Simulation summary

Ag2CuAl3 (P4/mmm) was studied in SevenNet-l3i5 (machine-learned potential) (remark: doubtful: it relaxed to a cell whose proportions differ from the given one's by over 8%), where its energy of formation equals -0.10 eV/atom.
AuCaGeZn₂ (I4mm, No. 107) was studied in PET-OMat-S (machine-learned potential), where its energy of formation equals -0.47 eV/atom.
Hf₂Sn (I4/mmm, No. 139) was studied in hybrid DFT (HSE06), where its energy of formation equals -0.36 eV/atom.
Within DFT-PBEsol, CuMnSi (Cm, No. 8) (remark: doubtful) is found to have an energy of formation of -0.19 eV/atom.
EuAu3Ga (I4mm) was studied in MACE-MPA-0 (machine-learned potential) (remark: doubtful: it relaxed to a cell whose proportions differ from the given one's by over 8%), where its energy of formation equals -0.56 eV/atom.
Ca₂N₃PSnTi (Pm, No. 6) was studied in MS-PBEl (remark: doubtful: it includes the strain energy of another functional's geometry), where its energy of formation equals -0.66 eV/atom.
Within PET-MAD-S 1.6 (machine-learned potential), Nb₄Pd₃ (P6/mmm, No. 191) is found to have an energy of formation of -0.22 eV/atom.
As measured, AgSbTe2 (Fm-3m) has a formation enthalpy of -44.5 kJ/mol (298 K, EMF). silver antimony telluride (Amm2, No. 38) was studied in DFT (r2SCAN), where its energy of formation equals 0.00 eV/atom.
Measurements on GaS (hexagonal, P63/mmc) find a formation enthalpy of -209.2 kJ/mol (298 K). GaS (P63/mmc) (started as NiAs type) was studied in DFT (LDA) (remark: doubtful: it includes the strain energy of another functional's geometry), where its energy of formation equals -0.52 eV/atom.
Within hybrid DFT (HSE06), RhPt5Al4 (P4/mmm) is found to have an energy of formation of -0.91 eV/atom.
Within r2SCAN+SOC, Al₃GeIr₄Rh₄Zn₄ (P-42m, No. 111) (remark: doubtful: it includes the strain energy of another functional's geometry) is found to have an energy of formation of -0.68 eV/atom.
Within vdW-DF-C09, AuCd₂InSe₄ (Cm, No. 8) is found to have an energy of formation of -0.33 eV/atom.
Within PET-MAD-S 1.6+D3(BJ) (machine-learned potential), CI₅NS₂ (P-1, No. 2) (remark: doubtful: it relaxed to a cell whose proportions differ from the given one's by over 8%) is found to have an energy of formation of 0.01 eV/atom.
Within DFT-PBEsol, CrN₄NbTa₂ (R3m, No. 160) (remark: doubtful: this method may have relaxed the cell to another structure than the given one) is found to have an energy of formation of -0.97 eV/atom.
CrO₂Zn (R-3m, No. 166) was studied in RPA@r2SCAN, where its energy of formation equals -1.61 eV/atom.
I₃InK (R3, No. 146) was studied in r2SCAN+D3(BJ) (remark: doubtful: it includes the strain energy of another functional's geometry), where its energy of formation equals -1.23 eV/atom.